DFT results

When Sn2Ag2Sr (I4/mmm) is calculated with PBEsol, the out-of-plane (c-axis) ρλ product is 11.86 10⁻¹⁶ Ω m².
When CuRu5 (P-62m) (on the lattice of Ru5Pt) is calculated with r2SCAN, the out-of-plane (c-axis) ρλ product is 9.298 10⁻¹⁶ Ω m².
When Sn3IrCa (I4mm) is calculated with r2SCAN, the out-of-plane (c-axis) ρλ product is 16.33 10⁻¹⁶ Ω m².
When In5Ag (P-62m) is calculated with PBEsol, the out-of-plane (c-axis) ρλ product is 9.042 10⁻¹⁶ Ω m².
When Mo2Nb (P4/mmm) is calculated with PBEsol, the out-of-plane (c-axis) ρλ product is 7.548 10⁻¹⁶ Ω m², the Voigt-Reuss-Hill Poisson ratio ν_VRH is 0.322, the polycrystalline longitudinal elastic wave velocity v_l is 6.208 km s⁻¹, the v_t (polycrystal) is 3.183 km s⁻¹ and the elastic Debye temperature θ_D is 421.5 K.
We ran r2SCAN on LaMo2Si2C (P4/mmm) and found that its out-of-plane (c-axis) ρλ product is 17.26 10⁻¹⁶ Ω m².
When Lu2BaAs2 (I4/mmm) is calculated with r2SCAN, the out-of-plane (c-axis) ρλ product is 22.58 10⁻¹⁶ Ω m².
When In2Ni2Ge (P-3m1) is calculated with r2SCAN, the out-of-plane (c-axis) ρλ product is 34.26 10⁻¹⁶ Ω m².
We ran r2SCAN on Y3Au2Ag (P4/mmm) and found that its out-of-plane (c-axis) ρλ product is 13.35 10⁻¹⁶ Ω m².
When Zn2Zr (P63/mmc) is calculated with PBEsol, the out-of-plane (c-axis) ρλ product is 29.11 10⁻¹⁶ Ω m².
When Ta4WTi (P4/mmm) is calculated with r2SCAN, the out-of-plane (c-axis) ρλ product is 8.990 10⁻¹⁶ Ω m².
When ZrLuGe (P4/nmm) is calculated with r2SCAN, the out-of-plane (c-axis) ρλ product is 47.34 10⁻¹⁶ Ω m².
When Zn2PtHf3 (P-3m1) is calculated with r2SCAN, the out-of-plane (c-axis) ρλ product is 13.33 10⁻¹⁶ Ω m².
When CuAgHf (P4/nmm) is calculated with r2SCAN, the out-of-plane (c-axis) ρλ product is 51.68 10⁻¹⁶ Ω m².
We ran r2SCAN on Cu2YGe2 (I4/mmm) and found that its out-of-plane (c-axis) ρλ product is 17.06 10⁻¹⁶ Ω m².
When CuNiTi4 (P4/mmm) is calculated with r2SCAN, the out-of-plane (c-axis) ρλ product is 37.17 10⁻¹⁶ Ω m².